Relaxed structures from a DFT study of atomic Ru adsorbed on Al/Ru-terminated RuAl(110)

They can include metastable forms and reference structures, such as a clean host or a free molecule. Learned potentials proposed many of the starting structures, and made any amorphous part.

A slab (Al32Ru33), relaxed in rev-vdW-DF2 with the first 32 atoms held:
65
Lattice="10.3674 0 0 -3.4558 9.7744 0 0 0 20" pbc="T T F"
Ru 0.864 1.222 6
Al 3.456 1.222 6
Ru 6.048 1.222 6
Al 8.639 1.222 6
Al 0 3.665 6
Ru 2.592 3.665 6
Al 5.184 3.665 6
Ru 7.776 3.665 6
Ru -0.864 6.109 6
Al 1.728 6.109 6
Ru 4.32 6.109 6
Al 6.912 6.109 6
Al -1.728 8.553 6
Ru 0.864 8.553 6
Al 3.456 8.553 6
Ru 6.048 8.553 6
Al 0 0 8.116
Ru 2.592 0 8.116
Al 5.184 0 8.116
Ru 7.776 0 8.116
Ru -0.864 2.444 8.116
Al 1.728 2.444 8.116
Ru 4.32 2.444 8.116
Al 6.912 2.444 8.116
Al -1.728 4.887 8.116
Ru 0.864 4.887 8.116
Al 3.456 4.887 8.116
Ru 6.048 4.887 8.116
Ru -2.592 7.331 8.116
Al 0 7.331 8.116
Ru 2.592 7.331 8.116
Al 5.184 7.331 8.116
Al -0.044 3.603 10.115
Al 3.5 8.615 10.115
Ru 0.872 1.205 10.208
Al 3.456 1.222 10.222
Ru 6.04 1.238 10.208
Al 8.64 1.222 10.232
Al 5.171 3.675 10.198
Ru 7.758 3.667 10.208
Al 1.728 6.109 10.165
Al 6.912 6.109 10.222
Al -1.714 8.543 10.198
Ru 6.066 8.55 10.208
Ru 2.562 3.687 10.278
Ru -0.834 6.088 10.278
Ru 4.29 6.13 10.278
Ru 0.894 8.531 10.278
Ru -0.821 2.504 12.309
Ru 4.366 2.468 12.307
Ru 0.769 4.752 12.263
Ru 6.04 4.836 12.307
Ru -2.584 7.382 12.307
Ru 2.687 7.465 12.263
Ru -0.909 9.749 12.307
Ru 4.278 9.715 12.309
Al 10.308 0.042 12.354
Al 5.125 0.068 12.363
Al 1.787 2.375 12.363
Al 6.971 2.401 12.354
Al 3.495 4.859 12.445
Al 8.556 4.92 12.363
Al 5.268 7.298 12.363
Al -0.038 7.358 12.445
Ru 1.728 6.108 13.892

A slab (Al32Ru33), relaxed in rev-vdW-DF2 with the first 32 atoms held:
65
Lattice="10.3674 0 0 -3.4558 9.7744 0 0 0 20" pbc="T T F"
Ru 0.864 1.222 6
Al 3.456 1.222 6
Ru 6.048 1.222 6
Al 8.639 1.222 6
Al 0 3.665 6
Ru 2.592 3.665 6
Al 5.184 3.665 6
Ru 7.776 3.665 6
Ru -0.864 6.109 6
Al 1.728 6.109 6
Ru 4.32 6.109 6
Al 6.912 6.109 6
Al -1.728 8.553 6
Ru 0.864 8.553 6
Al 3.456 8.553 6
Ru 6.048 8.553 6
Al 0 0 8.116
Ru 2.592 0 8.116
Al 5.184 0 8.116
Ru 7.776 0 8.116
Ru -0.864 2.444 8.116
Al 1.728 2.444 8.116
Ru 4.32 2.444 8.116
Al 6.912 2.444 8.116
Al -1.728 4.887 8.116
Ru 0.864 4.887 8.116
Al 3.456 4.887 8.116
Ru 6.048 4.887 8.116
Ru -2.592 7.331 8.116
Al 0 7.331 8.116
Ru 2.592 7.331 8.116
Al 5.184 7.331 8.116
Al 3.411 1.159 10.113
Al 6.956 6.172 10.113
Ru 0.846 1.224 10.208
Al 8.626 1.232 10.197
Al 0 3.666 10.223
Al 5.184 3.665 10.167
Ru -0.846 6.107 10.208
Al 1.742 6.099 10.197
Ru 0.872 8.536 10.208
Al -1.728 8.553 10.231
Al 3.456 8.553 10.223
Ru 6.04 8.569 10.208
Ru 6.016 1.243 10.278
Ru 2.622 3.643 10.278
Ru 7.745 3.688 10.278
Ru 4.351 6.088 10.278
Ru 7.821 0.029 12.308
Ru 2.634 0.061 12.309
Ru 4.219 2.301 12.265
Ru 9.492 2.391 12.308
Ru 0.875 4.94 12.308
Ru 6.148 5.03 12.264
Ru 2.545 7.302 12.308
Ru 7.733 7.271 12.309
Al 6.946 2.419 12.439
Al 1.639 2.478 12.364
Al -1.639 4.853 12.364
Al 3.421 4.912 12.439
Al -0.06 7.373 12.354
Al 5.122 7.404 12.364
Al -3.396 9.732 12.354
Al 1.79 9.702 12.364
Ru 5.183 3.666 13.883

A slab (Al32Ru33), relaxed in rev-vdW-DF2 with the first 32 atoms held:
65
Lattice="10.3674 0 0 -3.4558 9.7744 0 0 0 20" pbc="T T F"
Ru 0.864 1.222 6
Al 3.456 1.222 6
Ru 6.048 1.222 6
Al 8.639 1.222 6
Al 0 3.665 6
Ru 2.592 3.665 6
Al 5.184 3.665 6
Ru 7.776 3.665 6
Ru -0.864 6.109 6
Al 1.728 6.109 6
Ru 4.32 6.109 6
Al 6.912 6.109 6
Al -1.728 8.553 6
Ru 0.864 8.553 6
Al 3.456 8.553 6
Ru 6.048 8.553 6
Al 0 0 8.116
Ru 2.592 0 8.116
Al 5.184 0 8.116
Ru 7.776 0 8.116
Ru -0.864 2.444 8.116
Al 1.728 2.444 8.116
Ru 4.32 2.444 8.116
Al 6.912 2.444 8.116
Al -1.728 4.887 8.116
Ru 0.864 4.887 8.116
Al 3.456 4.887 8.116
Ru 6.048 4.887 8.116
Ru -2.592 7.331 8.116
Al 0 7.331 8.116
Ru 2.592 7.331 8.116
Al 5.184 7.331 8.116
Ru 0.864 1.222 10.214
Al 3.454 1.233 10.208
Ru 6.047 1.222 10.197
Al 8.64 1.209 10.208
Ru 7.761 3.645 10.182
Al -0.004 3.664 10.22
Ru 2.583 3.671 10.214
Al 5.173 3.663 10.209
Al 1.729 6.112 10.22
Ru 4.319 6.109 10.214
Al 6.91 6.104 10.22
Ru 6.057 8.546 10.214
Al -1.724 8.556 10.219
Ru 0.878 8.573 10.182
Al 3.467 8.556 10.208
Ru -0.864 6.109 10.297
Al 5.205 0.03 12.32
Ru 2.568 0.08 12.3
Al 6.891 2.413 12.32
Ru 9.528 2.363 12.3
Al 1.713 2.521 12.338
Ru 4.309 2.452 12.309
Al 8.484 4.666 12.324
Al 3.376 4.876 12.338
Ru 5.964 4.882 12.301
Ru 2.677 7.336 12.3
Al 5.264 7.342 12.338
Al 0.158 7.55 12.325
Al 6.928 9.696 12.338
Ru 4.331 9.766 12.309
Ru 0.716 4.99 12.4
Ru -2.443 7.227 12.399
Ru -0.866 6.109 13.952
